Formula & Space group & Functional & Result \\
\hline
Zr2InZn & P4/mmm & HSE06 & elastic modulus C$_{13}$ 83.77 GPa; elastic modulus C$_{33}$ 140.3 GPa; elastic modulus C$_{44}$ 70.79 GPa; Poisson's ratio ν$_H$ in the Hill approximation 0.334; polycrystalline longitudinal elastic wave velocity v$_l$ 4.513 km s⁻¹; transverse wave speed c$_T$ in a polycrystalline solid 2.253 km s⁻¹ \\
AgPN$_2$ & I$\bar{4}$2d & PBEsol & elastic modulus C$_{13}$ 165.6 GPa; elastic modulus C$_{33}$ 275.1 GPa; elastic modulus C$_{44}$ 106.4 GPa; Poisson's ratio ν$_H$ in the Hill approximation 0.315; polycrystalline longitudinal elastic wave velocity v$_l$ 6.996 km s⁻¹; transverse wave speed c$_T$ in a polycrystalline solid 3.633 km s⁻¹ \\
W$_2$RuPt & P4/mmm & r2SCAN & elastic modulus C$_{13}$ 220.9 GPa; elastic modulus C$_{33}$ 543.9 GPa; elastic modulus C$_{44}$ 216.2 GPa; Poisson's ratio ν$_H$ in the Hill approximation 0.271; polycrystalline longitudinal elastic wave velocity v$_l$ 5.548 km s⁻¹; transverse wave speed c$_T$ in a polycrystalline solid 3.108 km s⁻¹ \\
TiSe & P$\bar{6}$m2 & r2SCAN & elastic modulus C$_{13}$ 79.30 GPa; elastic modulus C$_{33}$ 283.5 GPa; elastic modulus C$_{44}$ 121.3 GPa; Poisson's ratio ν$_H$ in the Hill approximation 0.215; polycrystalline longitudinal elastic wave velocity v$_l$ 6.234 km s⁻¹; transverse wave speed c$_T$ in a polycrystalline solid 3.756 km s⁻¹ \\
MgAg$_2$SiS$_4$ & P$\bar{4}$2m & PBEsol & elastic modulus C$_{13}$ 58.21 GPa; elastic modulus C$_{33}$ 84.99 GPa; elastic modulus C$_{44}$ 25.62 GPa; Poisson's ratio ν$_H$ in the Hill approximation 0.374; polycrystalline longitudinal elastic wave velocity v$_l$ 4.862 km s⁻¹; transverse wave speed c$_T$ in a polycrystalline solid 2.181 km s⁻¹ \\
MgCd$_4$ZnTe$_6$ & P3m1 & PBEsol & elastic modulus C$_{13}$ 27.60 GPa; elastic modulus C$_{33}$ 73.18 GPa; elastic modulus C$_{44}$ 11.68 GPa; Poisson's ratio ν$_H$ in the Hill approximation 0.346; polycrystalline longitudinal elastic wave velocity v$_l$ 3.306 km s⁻¹; transverse wave speed c$_T$ in a polycrystalline solid 1.602 km s⁻¹ \\
CuAl$_2$AsSe$_2$ & I$\bar{4}$m2 & PBEsol & elastic modulus C$_{13}$ 58.20 GPa; elastic modulus C$_{33}$ 98.86 GPa; elastic modulus C$_{44}$ 40.44 GPa; Poisson's ratio ν$_H$ in the Hill approximation 0.311; polycrystalline longitudinal elastic wave velocity v$_l$ 5.083 km s⁻¹; transverse wave speed c$_T$ in a polycrystalline solid 2.662 km s⁻¹ \\
Pb$_5$CdS$_6$ & P$\bar{3}$m1 & PBEsol & elastic modulus C$_{13}$ 49.64 GPa; elastic modulus C$_{33}$ 90.56 GPa; elastic modulus C$_{44}$ 38.48 GPa; Poisson's ratio ν$_H$ in the Hill approximation 0.310; polycrystalline longitudinal elastic wave velocity v$_l$ 3.647 km s⁻¹; transverse wave speed c$_T$ in a polycrystalline solid 1.912 km s⁻¹ \\
SrLaYAg & P4mm & PBEsol & elastic modulus C$_{13}$ 25.12 GPa; elastic modulus C$_{33}$ 37.45 GPa; elastic modulus C$_{44}$ 22.59 GPa; Drude plasma energy ħω_p averaged over directions 2.858 eV; intraband plasma frequency ω$_p$ (E ∥ ab) 2.914 eV; Drude plasma frequency for light polarized along c 2.744 eV \\
ordered Mg$_{0.8}$Cd$_{0.2}$S & I$\bar{4}$m2 & PBEsol & elastic modulus C$_{13}$ 52.56 GPa; elastic modulus C$_{33}$ 69.70 GPa; elastic modulus C$_{44}$ 27.32 GPa; Poisson's ratio ν$_H$ in the Hill approximation 0.362; polycrystalline longitudinal elastic wave velocity v$_l$ 5.567 km s⁻¹; transverse wave speed c$_T$ in a polycrystalline solid 2.590 km s⁻¹ \\
YScTi & I4mm & PBEsol & elastic modulus C$_{13}$ 49.69 GPa; elastic modulus C$_{33}$ 82.68 GPa; elastic modulus C$_{44}$ 38.64 GPa; Drude plasma energy ħω_p averaged over directions 3.475 eV; intraband plasma frequency ω$_p$ (E ∥ ab) 3.846 eV; Drude plasma frequency for light polarized along c 2.579 eV \\
ordered Cd$_{0.6}$Mg$_{0.4}$S$_{0.8}$Te$_{0.2}$ & R3m & PBEsol & elastic modulus C$_{13}$ 37.16 GPa; elastic modulus C$_{33}$ 87.85 GPa; elastic modulus C$_{44}$ 13.33 GPa; Poisson's ratio ν$_H$ in the Hill approximation 0.362; polycrystalline longitudinal elastic wave velocity v$_l$ 4.272 km s⁻¹; transverse wave speed c$_T$ in a polycrystalline solid 1.989 km s⁻¹ \\
NaRhS$_2$ & P$\bar{3}$m1 & PBEsol & elastic modulus C$_{13}$ 41.65 GPa; elastic modulus C$_{33}$ 96.81 GPa; elastic modulus C$_{44}$ 28.28 GPa; Poisson's ratio ν$_H$ in the Hill approximation 0.284; polycrystalline longitudinal elastic wave velocity v$_l$ 5.242 km s⁻¹; transverse wave speed c$_T$ in a polycrystalline solid 2.880 km s⁻¹ \\
ZnAl2SnN4 & I-4 & PBEsol & elastic modulus C$_{13}$ 139.8 GPa; elastic modulus C$_{33}$ 239.9 GPa; elastic modulus C$_{44}$ 134.5 GPa; Poisson's ratio ν$_H$ in the Hill approximation 0.278; polycrystalline longitudinal elastic wave velocity v$_l$ 7.578 km s⁻¹; transverse wave speed c$_T$ in a polycrystalline solid 4.205 km s⁻¹ \\
YZrP$_2$ & P4/mmm & PBEsol & elastic modulus C$_{13}$ 29.10 GPa; elastic modulus C$_{33}$ 304.7 GPa; elastic modulus C$_{44}$ 51.51 GPa; Drude plasma energy ħω_p averaged over directions 5.190 eV; intraband plasma frequency ω$_p$ (E ∥ ab) 5.070 eV; Drude plasma frequency for light polarized along c 5.422 eV \\
Co$_2$AlGe & P4/mmm & HSE06 & elastic modulus C$_{13}$ 123.9 GPa; elastic modulus C$_{33}$ 273.7 GPa; elastic modulus C$_{44}$ 92.35 GPa; maximum atom-resolved spin moment 1.000 μ_B; Poisson's ratio ν$_H$ in the Hill approximation 0.288; polycrystalline longitudinal elastic wave velocity v$_l$ 6.161 km s⁻¹ \\
Ag$_2$Cu$_2$TiTe$_4$ & I$\bar{4}$2m & PBEsol & elastic modulus C$_{13}$ 44.74 GPa; elastic modulus C$_{33}$ 85.18 GPa; elastic modulus C$_{44}$ 20.78 GPa; Poisson's ratio ν$_H$ in the Hill approximation 0.332; polycrystalline longitudinal elastic wave velocity v$_l$ 3.528 km s⁻¹; transverse wave speed c$_T$ in a polycrystalline solid 1.768 km s⁻¹ \\
TeAsBr & P3m1 & rev-vdW-DF2 & elastic modulus C$_{13}$ 15.59 GPa; elastic modulus C$_{33}$ 34.10 GPa; elastic modulus C$_{44}$ 14.43 GPa; Poisson's ratio ν$_H$ in the Hill approximation 0.246 \\
AuVS$_2$ & R$\bar{3}$m & r2SCAN & elastic modulus C$_{13}$ 83.40 GPa; elastic modulus C$_{33}$ 377.2 GPa; elastic modulus C$_{44}$ 29.39 GPa; Poisson's ratio ν$_H$ in the Hill approximation 0.298; polycrystalline longitudinal elastic wave velocity v$_l$ 4.751 km s⁻¹; transverse wave speed c$_T$ in a polycrystalline solid 2.547 km s⁻¹ \\
CuScTe$_2$ & I$\bar{4}$2d & PBEsol & elastic modulus C$_{13}$ 48.41 GPa; elastic modulus C$_{33}$ 56.20 GPa; elastic modulus C$_{44}$ 8.92 GPa; Poisson's ratio ν$_H$ in the Hill approximation 0.441; polycrystalline longitudinal elastic wave velocity v$_l$ 3.439 km s⁻¹; transverse wave speed c$_T$ in a polycrystalline solid 1.119 km s⁻¹ \\
Rb$_2$KTeF & P4/mmm, no. 123 & r2SCAN & elastic modulus C$_{13}$ 11.63 GPa; elastic modulus C$_{33}$ 40.09 GPa; elastic modulus C$_{44}$ 13.77 GPa; Poisson's ratio ν$_H$ in the Hill approximation 0.239; polycrystalline longitudinal elastic wave velocity v$_l$ 3.277 km s⁻¹; transverse wave speed c$_T$ in a polycrystalline solid 1.919 km s⁻¹ \\
ordered In$_{0.5}$Ga$_{0.5}$S & R3m & rVV10 & elastic modulus C$_{13}$ 14.10 GPa; elastic modulus C$_{33}$ 39.78 GPa; elastic modulus C$_{44}$ 10.21 GPa; Poisson's ratio ν$_H$ in the Hill approximation 0.269 \\
ordered Mg$_{0.4}$Cd$_{0.4}$Hg$_{0.2}$Te & R3m & PBEsol & elastic modulus C$_{13}$ 26.62 GPa; elastic modulus C$_{33}$ 61.76 GPa; elastic modulus C$_{44}$ 11.09 GPa; Poisson's ratio ν$_H$ in the Hill approximation 0.351; polycrystalline longitudinal elastic wave velocity v$_l$ 3.220 km s⁻¹; transverse wave speed c$_T$ in a polycrystalline solid 1.544 km s⁻¹ \\
Mg$_2$SeI$_2$ & P$\bar{3}$m1 & rev-vdW-DF2 & elastic modulus C$_{13}$ 8.91 GPa; elastic modulus C$_{33}$ 33.66 GPa; elastic modulus C$_{44}$ 7.85 GPa; Poisson's ratio ν$_H$ in the Hill approximation 0.254 \\